{"compound": "tetragonal Ca4Zr3O10", "space_group": "I4/mmm", "method": "r2SCAN", "volume per atom [Å3/atom]": 14.1}
{"compound": "tetragonal CeLi2In", "space_group": "P4/mmm", "system": "+4.5% shear strain between [001] and [100]", "method": "MS0", "remark": "doubtful: the differences between the cells may be largely numerical noise or rounding", "τ_shear [GPa]": 1.693}
{"compound": "cubic ZrAg2Ga", "space_group": "Fm-3m", "method": "r2SCAN", "formation energy [eV/atom]": -0.11}
{"compound": "orthorhombic Ba2CdBi2", "space_group": "Cmc2_1", "method": "PET-OMat-S (machine-learned potential)", "volume per atom [Å3/atom]": 41.4}
{"compound": "tetragonal Rb2GeBr2I2", "space_group": "I4/mmm", "system": "+2% biaxial strain in the (001) plane", "method": "PBEsol", "me* [m_e]": 0.19}
{"compound": "tetragonal HfZrGa2", "space_group": "I4_1md", "method": "PET-MAD-S 1.6 (machine-learned potential)", "ΔE vs. I-4m2 order [meV per atom]": 0.381}
{"compound": "tetragonal Ga2PAs", "space_group": "P4/mmm", "method": "rVV10", "density of states N(E) averaged over approximately EF ± 0.2 eV [states/eV per atom]": 0.491, "average Fermi velocity [10⁵ m/s]": 7.521}
{"compound": "monoclinic BaSrBi4O12", "space_group": "C2/m", "system": "+0.8% biaxial strain in the (001) plane", "method": "mBJ", "me* [m_e]": 0.65}
{"compound": "tetragonal IrPt4Al5", "space_group": "P4/mmm", "method": "PET-OMat-S (machine-learned potential)", "bulk modulus B0 [GPa]": 189}
{"compound": "rhombohedral Ag4BaAs2", "space_group": "R-3m", "method": "r2SCAN", "density of states N(E) averaged over approximately EF ± 0.2 eV [states/eV per atom]": 0.087}
{"compound": "orthorhombic MoCo5Pt6", "space_group": "Immm", "system": "at 4 GPa", "method": "PBEsol", "distance from molybdenum to the furthest atom in its first coordination sphere [Å]": 2.662, "(V − V0)/V0 [%]": -1.470}
{"compound": "UPt2In", "space_group": "I4/mmm", "system": "+2% biaxial strain in the (001) plane", "method": "HISS", "calculated band-gap energy [eV]": 0.00}
{"compound": "C2H4Sb4", "space_group": "P21/c", "system": "+2% biaxial strain in the (010) plane, other dimensions held", "method": "optB88-vdW", "density of states N(E) averaged over approximately EF ± 0.4 eV [states/eV per atom]": 0.153}
{"compound": "monoclinic GeF4", "space_group": "C2/c", "method": "LC-ωPBE", "calculated Eg^dir [eV]": 14.23}
{"compound": "trigonal V2Mo2SeTe7", "space_group": "P3m1", "method": "LDA+SOC", "net magnetic moment μ [Bohr magnetons per atom]": 0.13}
{"compound": "orthorhombic Sr2Co2In", "space_group": "Immm", "system": "spins ferromagnetic", "method": "HSE06", "volume per atom [Å3/atom]": 26.7}